Computed values

B5P2AsSb2 (P1), P1 order with 44% unlike pairs by DD-RSH-CAM -> computed band-gap energy 1.47 eV
C2 Fe1 P2 Ru3 Sc2 (Cm, monoclinic) by r2SCAN -> minimum first-shell distance around Sc 2.459 Å, largest Sc–ligand distance in the first coordination shell 2.542 Å
Al4 Ga4 S4 Se1 Te3 (P3m1, trigonal), -4.5% [11-20] uniaxial strain by SevenNet-0+D3(BJ) (machine-learned potential) -> average volume per atom 23.8 Å3/atom
SrZrN2 (I-42d), at 3 GPa by HSE06 -> a-axis lattice constant 5.811 Å, cell parameter along the c axis 8.106 Å, density ρ 5.020 g/cm3, mean NN distance 2.187 Å, minimum first-shell distance around Sr 2.559 Å, largest Sr–ligand distance in the first coordination shell 2.559 Å